{"formula": "clean (110) facet of Mo", "case": "reaction MoOCl4 → MoOCl3* + Cl* at a full inhibitor layer of (dimethylamino)trimethylsilane (bound by SiMe3(NMe2) → SiC5H14N* + ½ H2; 2.0 per nm²), 1.54 nm² periodic slab model", "xc": "optB88-vdW//r2SCAN+rVV10", "remark": "not checked against measurements; the inhibitors move aside, over an unknown barrier", "reaction energy (from the separated reactants to the adsorbed products) [eV]": -5.44}
{"formula": "the reaction H2* → 2 H* on Ru(0001)", "xc": "rev-vdW-DF2", "remark": "not checked against measurements", "reaction energy (each species adsorbed separately) [eV]": -0.71}
{"formula": "reaction Al(CH3CH(CH2)CH3)2(acac)* → Al(CH3CH(CH2)CH3)2* + acac* on Al-terminated θ-CuAl2(001)", "case": "acac: acetylacetonate", "xc": "optB88-vdW//rev-vdW-DF2", "remark": "this method puts whole depositions too far uphill; the surface itself rearranges", "reaction energy (each species adsorbed separately) [eV]": 0.33}
{"formula": "α-cristobalite SiO2(101) surface with 4.9 single silanols/nm²", "case": "etch step (*O)2TiF2 + HF(g) + H2O(g) → (*O)TiF3 + *OH + H2O(g) (HF breaking the Ti-O back bond, with H2O as the proton's relay; once the site has reacted with 1 HF; Ti in place of the reacting Si atom; the site also has a dative bond to *OH), lateral cell size: 1.63 nm²", "xc": "RPBE//r2SCAN+rVV10", "remark": "not checked against measurements; other bonds change too", "reaction energy (from the separated reactants to the separated products, at the best site found) [eV]": -0.22}
{"formula": "the reaction WOCl3* → WOCl2* + Cl* on W(110)", "xc": "r2SCAN+rVV10//rev-vdW-DF2", "remark": "this method puts whole depositions too far uphill", "reaction energy (each species adsorbed separately) [eV]": -0.51}
{"formula": "AlCl(a) → Al(a) + Cl(a) dissociation step on the Ir(111) facet", "xc": "rev-vdW-DF2", "remark": "this method puts whole depositions too far uphill", "reaction energy (each species adsorbed separately) [eV]": 0.98}
{"formula": "4H-SiC(0001), with one H on each top Si atom", "case": "etch step (*C)3SiH + F(g) → (*C)3Si• + HF(g) (F• taking H), 0.98 nm² cell", "xc": "r2SCAN+rVV10", "remark": "not checked against measurements; on the hexagonally stacked one of this polytype's two terraces", "reaction energy (from the separated reactants to the separated products) [eV]": -2.04, "reaction energy (from the separated reactants to the adsorbed products, before desorption) [eV]": -2.25, "desorption energy of the gaseous product [eV]": 0.21}
{"formula": "amorphous Al2O3 with 7.2 OH/nm²", "case": "reaction Mo(C6H6)2 → Mo(C6H6)* + C6H6 at a full inhibitor layer of bis(dimethylamino)dimethylsilane (bound by SiMe2(NMe2)2 + H* → SiC4H12N* + C2H7N; 1.8 per nm²), less one molecule per cell,, 1.11 nm² periodic slab model", "xc": "r2SCAN+rVV10", "remark": "not checked against measurements; a structure isn't fully relaxed; one patch of a glass that a learned potential made; the slab has a lower form", "reaction energy (from the separated reactants to the separated products) [eV]": 1.69}
{"formula": "bare C54-TiSi2(001) slab", "case": "reaction BuPO3H2 → C4H10O3P* + H* (by C-H scission; BuPO3H2 = butylphosphonic acid), 1.57 nm² periodic slab model", "xc": "optB88-vdW//r2SCAN+rVV10", "remark": "not checked against measurements; other bonds change too; the slab has a lower form", "reaction energy (from the separated reactants to the adsorbed products) [eV]": -1.34}
{"formula": "cyclo[CH(SiCl3)CHCHCHCH]* → Cp(ads) + SiCl3* on the Ni/Si-terminated (111) surface of NiSi", "xc": "r2SCAN+rVV10//rev-vdW-DF2", "remark": "not checked against measurements", "reaction energy (each species adsorbed separately) [eV]": -0.78}
{"formula": "*CH2CHCHCH2O → *CH2CHCHCHO + *H over Rh(111)", "xc": "RPBE//rev-vdW-DF2", "remark": "not checked against measurements", "reaction energy (each species adsorbed separately) [eV]": -0.54}